Calculated properties

With HSE06, we obtain for Mg4In2N(110) (space group I41/amd, #141) (6.2 Å thin film) a calculated band gap of 0.00 eV.

Calculations on V2MoWO10 (space group P-4, #81) with HSE06 yield a calculated band gap of 2.12 eV.

With HSE06, we obtain for V4C2PS (space group P-6m2, #187) a calculated band gap of 0.00 eV.

With HSE06+D3(BJ), we obtain for Nb2Te3Se3 (space group Pm, #6) a calculated band gap of 0.00 eV.

With LDA, we obtain for Sc4Sb3Te (space group Cmmm, #65) a calculated band gap of 0.00 eV.

Calculations on a film with its surfaces parallel to the (10-10) planes of TaCrGe (thickness ≈ 12 Å, indices referred to the ordered cell, Zr substituted for the outermost Ta) with HISS yield a calculated band gap of 0.00 eV.

Calculations on HfMoSn2Se8 (space group C2/m, #12) with HSE06 yield a calculated band gap of 0.00 eV.

With r²SCAN+rVV10, we obtain for LaFeCN(100) (space group P4/nmm, #129) (9.0 Å thin film) a calculated band gap of 0.00 eV.

With HSE06, we obtain for Ba2SiSe3S (space group P21, #4) a calculated band gap of 3.60 eV.

With PBEsol, we obtain for Mg3La3Au2In(10-10) (space group P-62m, #189) (6.5 Å thin film) a calculated band gap of 0.00 eV.

With rVV10, we obtain for Ti2TaW2Mo4(100) (space group C2/m, #12) (19.1 Å thin film) a calculated band gap of 0.00 eV.

With MS-PBEl, we obtain for Fe4NiAl3 (space group Cmmm, #65) (remark: doubtful) a calculated band gap of 0.00 eV.

Calculations on the (110) surface of TaRu5Si4 (space group P4/mmm) (8.2 Å film) with SOGGA yield a calculated band gap of 0.00 eV.

With HSE06, we obtain for La2OSe2 (space group Cmcm, #63) a calculated band gap of 1.34 eV.

When bulk Co2Ge (hexagonal, P63/mmc) is measured, the band gap is 0 eV (metallic, no gap). Calculations on Co2Ge(001) (space group P4/nmm, #129) (17.5 Å thin film) with HSE06 yield a calculated band gap of 0.00 eV.

Calculations on ScBi2AlO6 (space group P21/c) with HSE06 yield a calculated band gap of 3.69 eV.